{"compound": "half-Heusler MnCoSb", "space_group": "F-43m", "system": "Ag substituting for Co, 1 in 8", "method": "MACE-MPA-0 (machine-learned potential)", "substitution energy [eV]": 1.09}
{"compound": "V2AlC MAX phase", "space_group": "P63/mmc", "system": "N-on-C substitution (N_C), substituted fraction x = 1/8", "method": "DFT-LDA", "remark": "doubtful: it includes the strain energy of another functional's geometry", "substitution energy [eV]": -2.09}
{"compound": "BaCu2PAs", "space_group": "I4mm", "system": "Sn-on-As substitution (Sn_As), substituted fraction x = 1/5", "method": "SevenNet-l3i5 (machine-learned potential)", "substitution energy [eV]": 0.58}
{"compound": "B2 IrAl", "space_group": "Pm-3m", "system": "Ga-on-Al substitution (Ga_Al), substituted fraction x = 1/16", "method": "MACE-MPA-0 (machine-learned potential)", "substitution energy [eV]": 1.12}
{"compound": "HfZrS2Se2", "space_group": "P-3m1", "system": "Cl-on-Se substitution (Cl_Se), substituted fraction x = 1/8", "method": "PBE+D3(BJ)", "substitution energy [eV]": -0.64}
{"compound": "kesterite-type Cu2ZnSnS4", "system": "Ga-on-Zn substitution (Ga_Zn), substituted fraction x = 1/4", "method": "DFT (PBEsol)", "substitution energy [eV]": 0.68}
{"compound": "CdCl2", "system": "Br-on-Cl substitution (Br_Cl) in a sheet, substituted fraction x = 1/24", "method": "PET-OMat-S (machine-learned potential)", "substitution energy [eV]": 0.39}
{"compound": "In5BN4P2", "space_group": "P3m1", "system": "Si-on-In substitution (Si_In) (site 1 of 5), substituted fraction x = 1/15", "method": "DFT-LDA", "remark": "doubtful: it includes the strain energy of another functional's geometry", "substitution energy [eV]": -0.98}